Computed values

crystal & system & theory & remark & Br 3d5/2 BE shift (reference: Br attached to Sn in SnBr4 vapor) [eV] \\
\hline
am-SiO2 with a surface OH concentration of 4.1 per nm² & Br atom (in Br2Sn; bonded to Sn; one of 2 alike) of the adsorbed product of the step O-H* + O-SnBr3* → (O)2SnBr2* + HBr (earlier: SnBr4 binds at O-H and loses Br as HBr), coverage 0.69 per nm² & HSE06 ΔSCF on r2SCAN+rVV10 geometries & not checked against measurements; one small patch, and a learned potential made the glass; the surface is metastable, as it has a lower form; the product may have lower forms & 0.05 \\